First-principles data

SevenNet-0 (machine-learned potential) run on YCd₂PO₆ (space group #148) (remark: without LO-TO splitting) finished: highest phonon wavenumber at q = 0 (without LO–TO splitting) = 767 1/cm
WC run on Sr2CuO4 (space group I4/mmm) finished: density of states within about 0.2 eV of the Fermi energy = 0.603 states/eV per atom
HSE06 run on PbSnSSe (space group #10), -1.5% uniaxial deformation along [100] finished: volume per atom = 26.9 Å³ per atom
HSE06 run on ordered Hf₀.₅Ti₀.₅S₂ (space group #31) finished: computed band gap E_g = 1.14 eV
r²SCAN+D3(BJ)-ATM run on CsInBiH (cesium indium bismuth hydride) (space group #156) (remark: doubtful: the gap is so narrow that the bands may be inverted) finished: electron effective mass = 0.03 mₑ
PET-OMat-S (machine-learned potential) run on GeSi4 (space group C2/m) finished: enthalpy of formation = 0.01 eV atom⁻¹
r²SCAN+D3(BJ) run on PtAg (space group Fddd) finished: computed band gap E_g = 0.00 eV
PBEsol run on MgZn₅S₄Te₂ (space group #156) finished: enthalpy of formation = -0.66 eV atom⁻¹
PBEsol run on CsMgRhCl6 (space group P312) finished: volume per atom = 29.2 Å³ per atom
r2SCAN run on C15 TiCo₂ (space group #227), (110) biaxial strain, ε_∥ = +3%, ε_⊥ = 0 finished: frequency of the lowest Γ-point optical mode (negative values denote imaginary frequencies) = -36.84 1/cm
PBEsol run on ordered MnAl₀.₇₅In₀.₂₅ (space group #139) finished: bulk modulus B = 136 GPa
PBEsol+DMFT run on intermetallic MnAgGa (space group #194), at the lattice parameters of MnCuGa finished: maximum long-time d-shell magnetic moment in the paramagnetic phase = 2.902 μB, highest instantaneous on-site magnetic moment of the d electrons = 3.199 μB